Crystal  Space group  Functional  Incompressibility [GPa]
CaFe$_{2}$SiC  Cmcm  r²SCAN  115
Bi$_{16}$Ni$_{7}$MoO$_{48}$  C2/m  r2SCAN+U  143
Ti$_{3}$TlC  Pm$\bar{3}$m  r²SCAN  155
Na$_{3}$Sn$_{4}$S$_{8}$  C2/m  r2SCAN+rVV10  48